Calculated properties

crystal, symmetry, case, functional, remark, formation energy with the Fermi level at midgap [eV]
AlZnAsSe, "R3m, no. 160", "point defect Al_Zn, growth conditions giving the lowest defect formation energy", r2SCAN with HSE06 band edges, -, 0.11
hexagonal InYO3, "P63cm, no. 185", "point defect In_Y, 4b site (1/3, 2/3, 0.04), under the growth conditions most favorable for the defect", r2SCAN with HSE06 band edges, -, 0.66
rocksalt CaSe, "Fm-3m, no. 225", "point defect Eu_Ca, growth conditions giving the lowest defect formation energy", r2SCAN+rVV10 with HSE06 band edges, -, 0.08
Sr3GeO5, "P4/ncc, no. 130", "point defect F_O, growth environment most conducive to this defect, lattice site 4c (0.25, 0.25, 0.21)", r2SCAN with HSE06 band edges, -, -0.59
Ca2ScSbO6, P21/c, "Sc vacancy, in the growth that favours it most", r2SCAN with HSE06 band edges, further charges may be stable, 1.81
Y2BaTe4, "Pnma, no. 62", "point defect K_Ba, growth conditions giving the lowest defect formation energy", r2SCAN+rVV10 with HSE06 band edges, -, -0.04
La2Ti2O7, P21, "Cl on O's site, site 2a at 0.4 0.76 0.06, in the growth that favours it most", r2SCAN with HSE06 band edges, further charges may be stable, -0.05
ZnBaTe2O7, "Ama2, no. 40", "point defect N_O, 4b site (0.25, 0.48, 0.97), under growth conditions most favorable to the defect", r2SCAN with HSE06 band edges, -, 3.76
MgTi2O10P2, "P21/c, no. 14", "point defect Li_Mg, growth conditions giving the lowest defect formation energy", r2SCAN with HSE06 band edges, further charges may be stable, 0.59
gamma-Ge3N4, Fd-3m, "O on N's site, in equilibrium with the phases into which the crystal would decompose", r2SCAN with HSE06 band edges, further charges may be stable, 0.26
Se2S, "C2, no. 5", "point defect F_S, growth conditions giving the lowest defect formation energy", r2SCAN+rVV10 with HSE06 band edges, -, 1.03
MgSiP2, "Pna21, no. 33", "point defect P_i, growth conditions giving the lowest defect formation energy", r2SCAN with HSE06 band edges, further charges may be stable, 2.35
ZrCuKS3, "Cmcm, no. 63", "vanadium substituting for zirconium, growth conditions giving the lowest defect formation energy", r2SCAN with HSE06 band edges, -, 0.61
Rb2YScTe4, P2/m, "Mg on Y's site, in the growth that favours it most", r2SCAN+rVV10 with HSE06 band edges, further charges may be stable, 0.17
Al2SrS4, "Fddd, no. 70", "point defect H_i, growth conditions giving the lowest defect formation energy", r2SCAN with HSE06 band edges, -, 2.12
Cu2HgSiTe2Se2, C2, "Se on Te's site, in the growth that favours it most", r2SCAN+rVV10 with HSE06 band edges, -, 0.06